Relaxed structures from a DFT study of N on O's site near the interface of amorphous Al2O3 on amorphous InGa3Zn2O8

They can include metastable forms and reference structures, such as a clean host or a free molecule. Learned potentials proposed many of the starting structures, and made any amorphous part.

A periodic cell (Al104Ga60In20NO315Zn40, charge +2, net moment 1 μB), relaxed in HSE06:
540
Lattice="11 11 0 -11 11 0 0 0 25.3497" pbc="T T T"
Ga -2.625 3.943 0.226
O -3.128 9.371 0.219
O 7.873 9.38 0.225
Ga -2.634 14.951 0.242
O 0.285 9.91 0.278
O 0.28 20.917 0.282
In 2.525 3.908 0.412
In 2.54 14.904 0.411
O -5.389 7.192 0.694
O 5.601 7.195 0.676
Zn -3.452 11.311 0.709
Zn 7.552 11.325 0.713
Zn -7.411 11.688 0.668
Zn 3.609 11.693 0.698
Ga -1.411 9.088 0.92
Ga -5.458 16.241 0.95
Ga 5.543 16.239 0.945
Ga -1.412 20.101 0.932
Ga 3.455 7.341 0.973
Ga 3.447 18.342 0.976
O -2.039 5.491 1.141
O 3.689 5.47 1.12
O 3.688 16.474 1.124
In -0.012 6.197 1.233
O 1.527 7.722 1.169
O -5.194 14.194 1.198
O 5.801 14.191 1.202
O -2.047 16.502 1.156
O 1.521 18.734 1.179
In -0.014 17.21 1.258
O -2.018 2.857 1.598
O -2.027 13.866 1.611
O 0.35 1.008 1.74
Zn -0.071 2.892 1.655
O -7.71 10.124 1.733
O 3.291 10.118 1.738
O 0.348 12.003 1.749
O -8.018 13.31 1.661
O 2.979 13.318 1.682
Zn -0.077 13.886 1.677
Zn -9.555 9.71 1.887
Zn 1.448 9.693 1.887
O -2.016 10.543 2.14
O 8.98 10.56 2.143
O -4.717 11.358 2.194
O 6.275 11.365 2.188
O 0.764 4.486 2.324
O -1.122 7.799 2.313
O -1.127 18.816 2.331
O 0.729 15.489 2.351
Ga -4.949 13.103 2.615
Ga 6.035 13.105 2.623
O -7.058 7.825 2.742
O 3.941 7.818 2.744
O -5.011 5.513 2.779
Zn -2.689 6.41 2.764
O -5.004 16.524 2.778
Zn -2.691 17.432 2.776
O -3.749 7.998 3.087
O 7.244 8.019 3.072
Ga -0.707 11.381 3.135
Ga 10.287 11.409 3.13
Zn -2.32 3.662 3.282
Ga -5.381 7.287 3.31
Ga 5.619 7.299 3.315
Zn -2.336 14.697 3.28
Ga -7.134 9.885 3.44
Ga 3.856 9.889 3.448
Ga -8.167 13.033 3.443
In -3.712 10.002 3.459
In 7.285 10.021 3.46
Ga 2.818 13.031 3.462
O 0.378 9.839 3.586
O 0.372 20.864 3.583
O -6.343 13.561 3.848
O 0.954 6.734 3.862
Ga -0.287 8.081 3.944
O -3.721 13.456 3.946
O 7.267 13.45 3.949
O 4.642 13.553 3.864
Zn -6.226 15.591 3.896
Zn 4.77 15.59 3.907
O 0.939 17.747 3.879
Ga -0.286 19.109 3.957
Ga 1.265 4.83 4.064
O -8.1 11.373 4.123
O 2.87 11.366 4.128
Ga 1.248 15.836 4.075
O -1.015 1.853 4.282
O -2.316 5.234 4.303
Zn 2.802 7.146 4.276
O -0.996 12.821 4.292
O -2.317 16.256 4.319
Zn 2.799 18.142 4.262
O -5.575 9.748 4.387
O 5.423 9.772 4.38
O 1.766 2.971 4.558
O 1.743 13.961 4.581
O 3.108 5.225 4.677
O 3.089 16.218 4.664
O -8.051 8.92 4.989
O 2.967 8.92 4.998
O -2.401 10.669 4.953
O 8.605 10.688 4.952
O -5.867 7.202 5.132
O 5.161 7.226 5.139
Zn 1.611 10.336 5.102
Zn -9.383 10.365 5.081
Ga -2.696 12.516 5.206
Ga 8.285 12.526 5.221
O -0.985 8.008 5.604
Ga -5.532 13.465 5.555
Ga 5.453 13.461 5.572
O -5.107 15.268 5.62
O 5.876 15.265 5.627
O -0.969 19.045 5.628
Zn -0.326 2.933 5.847
O 0.516 4.709 5.802
Zn -0.31 13.921 5.846
O 0.5 15.711 5.807
Ga -6.404 8.827 5.943
Ga 4.629 8.857 5.94
O -4.364 12.173 6.121
O 6.625 12.18 6.145
In -3.221 4.979 6.194
In -3.208 15.98 6.212
Zn 4.801 5.871 6.396
Zn 4.77 16.873 6.424
O -2.267 2.859 6.51
In 2.429 3.876 6.502
O -2.249 13.856 6.501
In 2.423 14.876 6.497
Zn -0.285 6.334 6.576
Zn -0.271 17.35 6.556
In -1.915 9.543 6.681
In 9.066 9.574 6.686
O 0.611 10.287 6.694
O -6.975 13.442 6.724
O 4.013 13.445 6.74
O 0.612 21.325 6.668
O -6.492 10.418 6.967
O 4.514 10.434 6.974
O -3.933 9.157 7.229
O 7.042 9.177 7.181
Ga -4.724 10.798 7.328
O 0.931 2.487 7.414
O 1.324 7.045 7.445
Ga 6.278 10.827 7.389
O -1.844 5.713 7.466
O 0.936 13.524 7.464
O -1.831 16.766 7.475
O 1.308 18.057 7.464
O -4.69 17.021 7.646
O 3.642 5.081 7.739
O -4.73 5.987 7.667
O -6.794 8.013 7.742
O 4.204 8.029 7.749
Zn -9.482 11.64 7.705
Zn 1.441 11.644 7.729
O 3.591 16.079 7.748
Ga 0.878 19.77 7.706
Ga 0.863 8.743 7.758
O -2.124 11.227 8.064
O 8.773 11.241 8.101
O -0.897 8.753 8.377
Ga -6.584 12.893 8.426
In -3.001 13.152 8.449
O -0.861 19.875 8.405
Ga 4.377 12.907 8.45
In 7.975 13.22 8.479
Zn 2.86 6.711 8.642
Ga -7.151 9.744 8.637
Ga 3.825 9.767 8.633
In 6.147 7.841 8.726
O -4.922 12.111 8.677
O 6.062 12.167 8.715
Zn 2.821 17.689 8.714
In -4.849 7.799 8.765
O 3.084 11.699 8.841
O -8.956 9.454 8.905
O -7.887 11.713 8.859
Ga -5.58 15.813 8.901
Ga 5.373 15.814 8.942
O 2.033 9.408 8.971
O -3.909 14.945 8.964
O -3.951 3.974 9.097
Ga 0.305 2.727 9.168
Zn -2.278 5.12 9.232
Ga 0.327 13.721 9.225
Zn -2.225 16.028 9.166
O -1.404 3.208 9.533
O -5.569 9.639 9.646
O 5.426 9.7 9.613
O 0.241 11.851 9.632
O -1.389 14.211 9.566
O -6.533 14.27 9.642
O 0.206 0.872 9.663
O 4.386 14.281 9.663
O 1.554 3.923 9.794
Ga -1.512 7.839 9.817
Ga -1.438 10.967 9.802
Ga 9.544 10.971 9.798
Ga -1.479 18.97 9.828
O -3.223 7.208 9.923
O -6.231 6.288 9.961
O 4.943 6.268 9.982
O 1.479 14.925 10
O -3.25 18.603 9.97
O -0.88 6.214 10.34
Zn -9.146 10.985 10.305
Zn 1.896 11.013 10.324
O -1.087 17.261 10.426
Zn -4.761 11.213 10.546
O -2.85 12.021 10.486
Zn 6.244 11.236 10.566
O 8.172 12.013 10.59
O 2.275 6.842 10.684
O 1.959 17.855 10.66
Ga 3.016 3.268 10.756
O -1.251 9.42 10.879
Ga 3.017 14.319 10.879
O -1.177 20.488 10.972
In 0.765 5.356 11.18
O -8.125 9.755 11.341
In 0.583 16.381 11.286
O 2.963 9.824 11.361
O -8.624 12.695 11.467
O 2.392 12.696 11.532
Zn -2.941 17.473 11.519
In -1.867 2.603 11.672
Zn -3.208 6.279 11.721
Ga 4.239 6.281 11.674
In -2.008 13.656 11.663
Ga 4.393 17.347 11.763
Ga 2.221 8.29 11.885
Ga 2.119 19.232 11.893
O 3.345 4.618 11.994
O -5.792 11.98 12.015
O -3.036 15.557 11.971
O -0.023 3.513 12.073
O -2.836 4.437 12.145
O 5.304 12.014 12.101
O 3.522 15.644 12.078
O -0.258 14.597 12.248
O -4.967 6.884 12.408
Zn -7.408 11.108 12.494
O -0.715 11.944 12.521
O 6.038 6.506 12.553
Zn 3.654 11.156 12.562
Ga -1.153 8.998 12.689
O -0.733 1.068 12.815
Ga 1.038 1.546 12.775
Ga 1.032 12.385 12.81
Ga -1.177 20.117 12.823
O -2.539 7.803 12.907
O 0.621 8.268 12.916
O -2.57 18.843 12.941
O 3.545 7.48 12.965
O 3.447 18.445 12.973
O 0.554 19.266 12.993
Al -4.215 15.959 13.161
O 0.705 5.608 13.275
O -3.134 12.825 13.271
Ga -4.939 12.899 13.318
Ga 6.184 12.857 13.43
O -5.376 14.686 13.443
O 0.555 16.589 13.41
Ga -4.284 8.225 13.513
O -9.083 11.061 13.521
Ga 6.7 8.153 13.589
O 1.956 10.976 13.586
O 8.021 13.102 13.629
O 5.993 14.659 13.736
Al 0.152 4.043 13.835
Zn 3.705 4.022 13.761
Al -3.168 4.088 13.842
O 6.493 9.946 13.803
O -4.441 10.015 13.768
Zn 4.153 15.164 13.787
Al 0.267 14.932 13.922
O 1.448 2.814 14.013
O 1.488 13.679 14.026
Ga -1.862 11.787 14.143
Al 0.716 7.032 14.228
O -1.316 9.983 14.238
Al 0.655 18.057 14.316
O 9.687 10.024 14.411
O -1.463 4.029 14.584
Ga 9.428 11.95 14.563
O -3.619 16.644 14.694
O -3.499 5.611 14.797
Al -7.263 7.522 14.801
Al 3.732 7.476 14.797
N -0.931 13.385 14.911
O 4.16 5.668 15.03
O 4.207 16.728 15.039
O -5.217 7.625 15.094
O 5.707 7.591 15.115
O -7.618 9.308 15.088
Al -8.988 10.48 15.148
O 5.522 12.35 15.141
O -5.484 12.412 15.072
O -0.682 7.285 15.226
O 3.353 9.243 15.159
Al 2.025 10.449 15.24
O 2.08 6.82 15.27
Al 6.462 10.805 15.325
Al -4.555 10.864 15.277
O 2.079 17.827 15.273
O -0.739 18.311 15.322
O 3.278 3.43 15.595
Al -5.104 5.818 15.645
O 3.327 14.478 15.583
Al -2.222 6.496 15.735
Al -1.052 9.009 15.725
Al -5.199 16.785 15.717
Al -2.347 17.565 15.662
O -0.423 1.92 15.832
Al 1.501 2.511 15.822
O 0.823 4.296 15.85
O -2.926 11.358 15.827
O 0.774 15.277 15.784
Al 2.502 5.152 15.902
O 8.063 11.359 15.9
Al 1.715 13.564 15.851
Al 2.581 16.204 15.88
Al -1.062 20.026 15.93
O 8.214 8.284 16.035
O -0.237 12.98 16.028
O 0.679 20.657 16.029
O -2.675 8.253 16.075
O 0.596 9.706 16.077
O -8.676 11.954 16.053
O 2.362 11.957 16.096
Al -6.187 13.7 16.171
Al 4.863 13.701 16.208
Al -1.126 3.578 16.37
O -5.243 9.823 16.502
O 5.727 9.795 16.547
O -5.096 15.097 16.465
O 5.858 15.154 16.511
Al -0.99 14.633 16.605
O -1.928 16.131 16.613
Al -4.35 8.255 16.729
Al -6.902 9.356 16.732
Al 6.58 8.226 16.769
Al 4.077 9.3 16.796
O -2.834 2.869 16.94
O -1.941 5.19 16.923
O -6.913 7.643 17.012
O -2.685 13.837 16.97
O 4.166 7.591 17.098
O -4.16 17.365 17.117
O -4.22 6.413 17.162
Al -3.523 15.37 17.275
Al -3.597 4.42 17.362
Al -2.9 12.163 17.427
Al 8.044 12.205 17.466
O 2.63 5.296 17.636
O -8.061 10.19 17.635
O 2.89 10.165 17.634
O 2.62 16.331 17.619
O -6.589 12.933 17.659
O 4.399 12.946 17.691
O 1.627 2.575 17.774
Al 1.128 9.614 17.838
O 1.656 13.63 17.8
Al 1.185 20.628 17.76
Al -8.231 12.024 17.916
Al 2.778 11.998 17.965
O -0.737 20.119 18.101
O -0.586 3.482 18.193
Al 2.939 6.956 18.194
O 1.494 7.938 18.23
Al 2.943 18.005 18.179
O 1.473 18.965 18.24
O -0.646 9.133 18.327
O -4.331 11.626 18.312
O 6.632 11.6 18.335
O -0.559 14.499 18.334
Al 1.268 4.332 18.393
Al 0.017 1.816 18.536
O 6.928 8.495 18.483
O -4.048 8.565 18.455
O -1.495 11.824 18.467
O 9.463 11.828 18.455
Al 1.346 15.363 18.477
O 0.213 5.734 18.631
O -10.016 11.219 18.578
O 1.025 11.264 18.628
Al 0.054 12.82 18.646
O 0.202 16.719 18.608
Al -3.652 6.858 18.928
Al -3.634 17.791 18.918
Al -1.445 5.071 18.977
Al -0.155 7.448 19.008
O -3.28 15.779 18.986
Al -0.144 18.442 18.977
O -3.393 4.78 19.078
O -1.914 6.867 19.092
Al -1.424 16.071 19.126
O -1.89 17.858 19.088
Al 5.248 12.533 19.233
Al -5.748 12.559 19.203
Al 9.565 10.271 19.334
Al 6.474 10.037 19.417
Al -4.511 10.078 19.394
Al -1.426 10.291 19.419
O 4.8 9.343 19.619
O -6.171 9.367 19.637
O -7.498 11.937 19.657
O 3.511 11.902 19.685
O 3.566 6.771 19.808
O 3.559 17.808 19.793
O 6.062 6.383 20.049
O 1.979 4.245 20.099
O -4.94 6.446 20.078
O -4.916 13.927 20.125
O 6.065 13.901 20.144
O 0.573 1.907 20.243
O -2.936 10.114 20.243
O 8.079 10.089 20.208
O 2.018 15.286 20.151
O 0.621 12.94 20.319
Al -9.913 11.158 20.47
Al 1.108 11.175 20.539
Al 6.253 15.7 20.525
Al 5.012 7.813 20.609
Al -5.974 7.853 20.637
O -8.8 9.75 20.588
O 2.174 9.737 20.6
O 5.831 11.444 20.631
O -5.176 11.481 20.604
Al -4.825 15.684 20.59
O -1.123 4.702 20.694
O 0.285 7.489 20.72
Al 3.868 10.423 20.699
Al -7.124 10.472 20.668
O 0.307 18.469 20.695
O -0.474 10.433 20.85
O -1.092 15.696 20.791
O -0.454 21.327 20.763
Al 3.027 5.489 20.862
Al 3.078 16.544 20.898
Al 1.396 3.023 21.266
Al 1.453 14.059 21.327
O 4.452 4.579 21.409
O 4.49 15.606 21.409
O 6.378 8.589 21.514
Al -4.324 12.813 21.489
Al 6.683 12.803 21.49
Al 0.143 5.82 21.566
Al 1.816 8.155 21.561
O -4.631 8.606 21.582
Al 0.182 16.839 21.643
Al 1.834 19.175 21.552
O -7.294 8.234 21.876
O 3.701 8.243 21.861
Al -3.281 9.586 21.902
Al 7.717 9.582 21.874
O -3.72 4.887 22.033
O 1.906 6.26 21.963
O -2.656 13.364 21.994
O 8.354 13.352 21.972
O -3.732 15.894 22.043
O 1.934 17.298 21.994
Al -2.043 4.213 22.155
Al -2.069 15.208 22.204
O -9.896 11.418 22.259
O 1.142 11.418 22.322
O -8.225 13.444 22.265
O 2.825 13.446 22.284
O 0.516 3.994 22.403
O -6.982 10.944 22.469
O 4.024 10.928 22.489
O 0.592 15.04 22.461
Al -0.27 10.208 22.64
Al -0.278 21.195 22.589
O -1.799 9.071 22.732
Al -6.782 14.369 22.682
Al 4.264 14.393 22.678
O -1.803 20.07 22.712
O -1.124 6.029 22.791
O -3.8 11.121 22.838
O 7.213 11.11 22.834
O -5.283 13.454 22.842
O -1.107 17.055 22.834
O 5.734 13.44 22.855
O 0.915 8.847 23.05
Al -8.425 11.814 23.039
O 0.912 19.853 23.041
Al 2.615 11.828 23.082
Al -4.34 5.782 23.441
O -5.908 6.413 23.401
O 5.087 6.42 23.361
Al -6.698 7.931 23.481
Al 4.304 7.941 23.467
Al -5.529 10.821 23.518
Al 5.489 10.833 23.52
Al -2.467 12.368 23.478
Al 8.546 12.38 23.468
Al -4.348 16.797 23.454
Al -1.661 7.482 23.552
Al -1.667 18.505 23.57
O -1.673 3.757 23.943
O -0.962 11.498 23.89
O 10.043 11.489 23.866
O -3.336 7.125 24.028
O -1.666 14.775 23.962
O -3.342 18.139 24.031
Al 0.09 3.978 24.073
O -5.521 9.159 24.127
O 5.495 9.16 24.103
Al 0.097 14.995 24.11
O -6.879 14.487 24.43
O 4.138 14.499 24.43
O -8.03 8.043 24.63
O 2.98 8.042 24.625
O -8.845 11.551 24.688
O 2.173 11.573 24.726
O -4.294 4.598 24.828
Al 1.142 8.403 24.786
Al -5.227 13.591 24.776
Al 5.784 13.593 24.781
O -4.296 15.611 24.83
Al 1.136 19.414 24.787
O -5.826 11.868 24.899
O 5.178 11.87 24.905
O -3.416 12.913 24.872
O 7.592 12.908 24.868
O 0.976 5.162 25.006
O -0.646 7.718 24.987
O 0.98 16.174 25.045
O -0.652 18.734 25.003
O 0.574 2.604 25.068
Al -4.339 8.202 25.055
Al 6.66 8.217 25.061
O 0.574 13.612 25.089
Al 0.45 0.765 25.223
Al 0.461 11.77 25.242
